Simulation summary

Ca23ThHfW7O48 (space group P-1) / r2SCANh / volume: 13.0 Å³/atom
silicon mononitride (space group P6$_3$/mmc), neutral vacant N site, N-rich / DFT (r2SCAN) / formation energy: 4.70 eV
MgScReN$_4$ (space group Imma), vacant Mg site / the study of a defect (r2SCAN, against HSE06's band edges) / defect's formation energy in mid-gap, under the growth that favours it: 2.49 eV
ordered Hg$_{0.25}$Zn$_{0.75}$Se (space group P$\bar{4}$3m) / r2SCAN+rVV10 / mean surface energy of the equilibrium shape: 0.48 J/m² / flatness of the equilibrium shape: 1 / elongation of the equilibrium shape: 1 / sphericity of the equilibrium shape: 0.93 / formation energy of a 5 nm particle: -0.571 eV per atom